Computed values

GaAlSeS (space group P3m1), sheet, 2 layers by rVV10 → theoretical band gap 1.6 eV
Ag2Sb2SeS5 (space group Cm) by HSE → theoretical band gap 0.0 eV